DFT results

monoclinic Sc4InAl2N7 (Cm, no. 8), Vac_N^0 defect (site 5 of 7), 42-atom cell by DFT-r2SCAN => mean radial displacement of the defect's first coordination shell (positive outward) 0.052 Å, greatest distance moved by any host atom 0.208 Å
Mg5LaY2 (I4/mmm) by DFT-r2SCAN => mean density of states in a window of roughly ±0.2 eV centred on E_F 0.704 states/eV per atom
Bi2S2Se, Br_Se defect in a sheet, 1 in 7 by DFT (LDA) => work function φ 5.04 eV
rhombohedral Sc2N (R-3m, no. 166), Vac_N^0 defect (site 1 of 2), 24-atom cell by BEEF-vdW => mean density of states in a window of roughly ±0.4 eV centred on E_F 0.951 states/eV per atom